Computed values

[ωB97M-V without VV10//ωB97X-D3(BJ)] gaseous Sr(OH)2, name: dihydroxostrontium (remark: not checked against measurements): mean static electronic polarizability = 5.93 Å³
[ωB97M-V without VV10//ωB97X-D3(BJ)] gaseous HfCl3(NH3), name: amminetrichlorohafnium (remark: not checked against measurements): mean static electronic polarizability = 14.9 Å³
[ωB97M-V without VV10//ωB97X-D3(BJ)] gaseous TiCl2(NH2), name: amidodichlorotitanium (remark: not checked against measurements): mean static electronic polarizability = 10.9 Å³
[ωB97M-V without VV10//ωB97X-D3(BJ)] gaseous GaI, name: gallium monoiodide (remark: not checked against measurements): mean static electronic polarizability = 10.7 Å³
[ωB97M-V without VV10//ωB97X-D3(BJ)] gaseous HfCl(NH3), name: amminechlorohafnium (remark: not checked against measurements): mean static electronic polarizability = 18.1 Å³
[ωB97M-V without VV10//ωB97X-D3(BJ)] gaseous Co(NH2)(chd), name: amido(1,3-cyclohexadiene)cobalt (remark: not checked against measurements; a ground state's spin is unsure): mean static electronic polarizability = 16.1 Å³
[ωB97M-V without VV10//ωB97X-D3(BJ)] gaseous IrMeCl3, name: trichloro(methyl)iridium (remark: not checked against measurements): mean static electronic polarizability = 15.2 Å³
[ωB97M-V without VV10//ωB97X-D3(BJ)] gaseous YMeCl2, name: dichloro(methyl)yttrium (remark: not checked against measurements): mean static electronic polarizability = 12.0 Å³